Pr5Ni6In11 (Cmmm), (010) surface, ending in In over 2 Pr by DFT-r2SCAN => E_vac − EF 3.40 eV
Lu₃Ga₅O₁₂ garnet, Mn_Ga center, site 24d at 0.38 0 0.25 by DFT-HSE06 => trap level Et − Ev (+2/+1) 1.39 eV, trap depth Ec − Et (+2/+1) 3.82 eV, trap level Et − Ev (+1/0) 2.13 eV, trap depth Ec − Et (+1/0) 3.07 eV, trap level Et − Ev (0/-1) 3.00 eV, trap depth Ec − Et (0/-1) 2.20 eV
zircon-type HoVO₄(110) surface, top layer 2 O, then HoV, from the bulk band edges by DFT-r2SCAN (remark: 4f levels left out) => ionization potential (IP) 8.23 eV
LiBiP2S6 (P-1) by r2SCAN+rVV10 => E_f -0.57 eV/atom
α-Zr₅Si₄, P in dilute solid solution by DFT-r2SCAN (remark: it replaces Si; with a chemical potential of -1.24 eV for the replaced atom) => solution energy relative to the elemental solute -2.35 eV
o-HfO₂ (#29), Mnᵢ center by DFT-HSE06 => trap level Et − Ev (-2/-3) 5.77 eV, trap depth Ec − Et (-2/-3) 0.32 eV
triclinic Tb₂CuGe₄O₁₂(010) surface (#2), top layer O, then Ge, O and O by DFT-r2SCAN (remark: 4f levels left out) => scalar surface stress ½ Tr f (positive if tensile) 1.6 N/m
tetragonal K₃Zn₂F₇(101) surface (#139), top layer a half layer of F, then ZnF, F and K by DFT-r2SCAN => unoccupied surface-state position below the conduction band edge 0.19 eV, scalar surface stress ½ Tr f (positive if tensile) 0.3 N/m
Lu2SiO5 (P21/c), O vacancy, site 4e at 0.4 0.7 0.5, in the growth that favours it most by r2SCAN with HSE06 band edges (remark: further charges may be stable) => formation energy in the +2 charge state with the Fermi level at the valence band maximum -5.44 eV, formation energy in the +1 charge state with the Fermi level at the valence band maximum -1.60 eV, formation energy in the 0 charge state with the Fermi level at the valence band maximum 1.35 eV
α-spodumene (LiAlSi₂O₆), v_Li center by DFT-HSE06 (remark: further charges may be stable) => trap level Et − Ev (0/-1) 0.73 eV, trap depth Ec − Et (0/-1) 6.81 eV
orthorhombic CaMg₂Rh(100) surface (#62), top layer Ca, then Rh by DFT-r2SCAN => scalar surface stress ½ Tr f (positive if tensile) 0.4 N/m
Ga5P3Se3 (Pmm2), self-trapped electron by DFT-r2SCAN (remark: no self-trapped carrier was found) => polaron binding energy 0.00 eV
orthorhombic RbAgSe₄ (#19), Hᵢ center, in the growth that favours it most by r2SCAN+rVV10 with HSE06 band edges => formation energy in the +1 charge state with the Fermi level at the valence band maximum 0.65 eV, formation energy in the 0 charge state with the Fermi level at the valence band maximum 1.40 eV, formation energy in the -1 charge state with the Fermi level at the valence band maximum 2.19 eV
monoclinic Li₄InAsO₆ (#5), v_In center, in the growth that favours it most by r2SCAN with HSE06 band edges (remark: further charges may be stable) => energy of defect formation with the Fermi level at the gap centre 2.35 eV
monoclinic CuSi₂P₃ (#9), v_Cu center, in the growth that favours it most by r2SCAN with HSE06 band edges => formation energy in the 0 charge state with the Fermi level at the valence band maximum 1.08 eV, formation energy in the -1 charge state with the Fermi level at the valence band maximum 1.13 eV
NASICON-type MnTi₄(PO₄)₆(0001) surface, top layer Ti, then 3 O by r2SCAN+U => Ti surface-atom displacement along the outward normal, referenced to the slab center -0.62 Å
diamond-cubic Ge (Fd-3m), Al on Ge's site next to interstitial F by DFT-r2SCAN => Eb ((Al_Ge-Fᵢ)⁰ formed from Al_Ge⁻¹ + Fᵢ⁺¹, > 0 is attractive) 1.23 eV, Eb ((Al_Ge-Fᵢ)⁻² formed from Al_Ge⁻¹ + Fᵢ⁻¹, > 0 is attractive) 0.37 eV
orthorhombic Y₃RhSi₂(001) surface (#62), top layer Y, then Si by DFT-r2SCAN => scalar surface stress ½ Tr f (positive if tensile) 1.4 N/m
monoclinic LaCoC₂ (#9), v_Co⁰ center, Co-rich by DFT-r2SCAN => defect formation enthalpy ΔHf 0.99 eV
Mg3TeO6 (R-3), interstitial O by r2SCAN with HSE06 band edges => emission FWHM at 300 K for hole capture in charge state -2 0.66 eV
monoclinic CsMnHP₃O₁₀(100) surface (#5), top layer a half layer of O, then P, O, a half layer of O and O by r2SCAN+U => μ_loc (topmost Mn atoms) 3.32 μ_B
hexagonal ZrBe₂ (#191), V in dilute solid solution by DFT-r2SCAN (remark: it replaces Zr; Another defect let the crystal relax to a form that is 5 meV per atom lower, so the crystal may be unstable, though in a metal so small a gain may come from the sampling of k-points) => heat of solution ΔH_sol at the solubility limit 1.04 eV, ΔV on adding the solute -11.1 Å³ per solute atom, magnetic moment m of the solute 1.0 μ_B
monoclinic Sc₄Te₄Se(312̄) surface (#12), top layer Sc, then Sc₂Te₄Se by r2SCAN+rVV10 => E_vac − EF 3.82 eV
BiIn3Te2 (I4/mmm), (110) surface, ending in BiIn3Te2 over BiIn3Te2 by r2SCAN+rVV10 => E_surf 0.40 J m-2